[r2SCAN] θ-Al2O3 (C2/m), (20-1) surface, ending in Al over O: occupied surface-state energy relative to the VBM = 0.40 eV, half the trace of the surface stress tensor (tensile positive) = -3.0 N/m
[r2SCAN+U] FeIn3Ti2O10 (P21), (101) surface, ending in O over O and TiO2: occupied surface-state energy relative to the VBM = 0.15 eV, half the trace of the surface stress tensor (tensile positive) = 1.5 N/m
[r2SCAN] Mg4P6N12S (110) surface (I-43m, cubic), terminated by half a plane of P, with 2 N beneath: occupied surface-state energy relative to the VBM = 1.59 eV, lowest empty surface level below the bottom of the conduction band = 2.23 eV, half the trace of the surface stress tensor (tensile positive) = 0.2 N/m
[r2SCAN] Ca4TiN4 (001) surface (P-1, triclinic), Ca-terminated, with CaN beneath: occupied surface-state energy relative to the VBM = 0.11 eV, lowest empty surface level below the bottom of the conduction band = 0.92 eV, half the trace of the surface stress tensor (tensile positive) = -0.3 N/m
[r2SCAN] La4Cu3MoO12 (P21/m), (100) surface, ending in O over Cu, MoO4 and 2 O: occupied surface-state energy relative to the VBM = 0.25 eV, half the trace of the surface stress tensor (tensile positive) = 0.9 N/m
[r2SCAN] YAg(CO3)2 (C2/c), (001) surface, ending in O over O and CO: occupied surface-state energy relative to the VBM = 0.15 eV, half the trace of the surface stress tensor (tensile positive) = 1.8 N/m
[r2SCAN+U+rVV10] Cs3CoCl5 (100) surface (I4/mcm, tetragonal), Cs-terminated, with 2 Cl beneath: occupied surface-state energy relative to the VBM = 0.14 eV, half the trace of the surface stress tensor (tensile positive) = 0.2 N/m
[r2SCAN] Cs3AlGe2O7 (C2/c), (110) surface, ending in half a plane of Cs4O2 over Ge: occupied surface-state energy relative to the VBM = 0.16 eV, half the trace of the surface stress tensor (tensile positive) = 0.2 N/m
[r2SCAN] CsUVO6 (021) surface (P2_1/c, monoclinic), terminated by half a plane of O, with Cs beneath: occupied surface-state energy relative to the VBM = 0.72 eV, lowest empty surface level below the bottom of the conduction band = 0.14 eV, half the trace of the surface stress tensor (tensile positive) = 0.3 N/m
[r2SCAN] Ba2ZnF6 (103) surface (I4/mmm, tetragonal), terminated by half a plane of F, with F and F beneath: occupied surface-state energy relative to the VBM = 0.29 eV, lowest empty surface level below the bottom of the conduction band = 0.46 eV, half the trace of the surface stress tensor (tensile positive) = 0.4 N/m
[r2SCAN] Sr5Mn2N6 (11-1) surface (C2/c, monoclinic), terminated by Sr (out of SrN), with N (out of SrN) and Sr beneath: occupied surface-state energy relative to the VBM = 0.40 eV, half the trace of the surface stress tensor (tensile positive) = 0.3 N/m
[r2SCAN] Nd3MnAlS7 (11-20) surface (P6_3, hexagonal), Nd-terminated, with NdS2 beneath (remark: 4f levels left out): occupied surface-state energy relative to the VBM = 0.14 eV, half the trace of the surface stress tensor (tensile positive) = 0.2 N/m